DFT results

| Compound | Space group | Functional | Conduction-band effective mass along b [mₑ] | Electron m* at 3° relative to the c axis [mₑ] | Electron effective mass at 3° from the normal to the bc plane [mₑ] |
|---|---|---|---|---|---|
| LiLa₂MoO₆ | No. 14 | r2SCAN+U | 1.3 | 4.9 | 29 |